[DFT-r2SCAN] Ga at the Σ7 symmetric tilt grain boundary with [0001] tilt axis and (21-30) boundary plane in hcp Ru, replacing the least crowded ruthenium atom, one solute atom for every 0.61 nm² (remark: this method missed its lab check): segregation energy from substitutional solution in bulk ruthenium (negative when the solute is bound) = -0.80 eV